crystal & symmetry & method & volumetric mass density [g/cm³] & cohesion energy [eV/atom] \\
\hline
VKrF4 & P4/mbm & r2SCAN+rVV10 & 3.36 & 4.03 \\